Calculated properties

We ran DFT (LDA) on VMoPt₄ (C2/m) (remark: doubtful: it includes the strain energy of another functional's geometry) and found that its enthalpy of formation is -0.47 eV atom⁻¹. When Mg₂LiNi₃In₂ (P4̄m2) is calculated with DFT (PBE), the enthalpy of formation is -0.21 eV atom⁻¹. We ran PET-OMAD-S (machine-learned potential) on WAl₁₂ (Im3̄) and found that its enthalpy of formation is -0.06 eV atom⁻¹. When ZrPtSi (F4̄3m) is calculated with DFT (LDA) (remark: doubtful: it includes the strain energy of another functional's geometry), the enthalpy of formation is -1.07 eV atom⁻¹. We ran SevenNet-0 (machine-learned potential) on SnPbZr₆O₈F₁₂ (F4̄3m) and found that its enthalpy of formation is -3.26 eV atom⁻¹. We ran PBEsol+D3(BJ) on a sheet of Al4TeSeSO (remark: doubtful: it includes the strain energy of another functional's geometry) and found that its enthalpy of formation is -0.80 eV atom⁻¹. When HfSiO₄ (P2₁/c) is calculated with MACE-MPA-0 (machine-learned potential), the enthalpy of formation is -3.13 eV atom⁻¹. Measurements on HfSiO4 (hafnon (zircon structure), I41/amd) find a formation enthalpy of -2050.6 kJ/mol (298 K, drop solution calorimetry). We ran DFT (PBE) on NiB (Cmcm) (remark: doubtful: it includes the strain energy of another functional's geometry) and found that its enthalpy of formation is -0.24 eV atom⁻¹. In experiments on it, the formation enthalpy is -46.4 kJ/mol, or -0.24 eV/atom (orthorhombic, 298 K).